uncovered (0001) face of cobalt, surface Co atom (bonded to 9 Co, and to Ru of the adsorbate; 0.1 Å above the adsorbate-free surface's top heavy atom; one of 2 alike) beside intact adsorbed (benzene)(1,3-cyclohexadiene)ruthenium, coverage 1.19 per nm² / PBEsol ΔSCF on r2SCAN+rVV10 geometries (remark: its lab check passed, but had no case like this; partly dissociated, with a bond stretched by over 18%; its calibration, in a metal, may not carry over; about the mean of a spin-split line) / binding energy of the Co 2p3/2 photoemission line (zero at the Fermi level, calibrated using one measured line): 778.21 eV